With HSE06 ΔSCF on r²SCAN+rVV10 geometries, we obtain for a Ru atom (in a molecule with no bond to the surface; bonded to 10 C) of intact adsorbed Ru(EtCp)2 on amorphous InGaZnO4 with 6.9 OH per nm² (coverage 0.86 per nm²) (remark: not checked against measurements; one small patch, and a learned potential made the glass; the surface is metastable, as it has a lower form; less sure for a transition metal in a compound) a core-level Ru 3d5/2 binding-energy shift (relative to Ru bonded to 10 C in gaseous Ru(EtCp)2) of -0.28 eV.